Computed values

triclinic TaNb3P8 [#1] by GGA-PBEsol → formation energy -0.79 eV/atom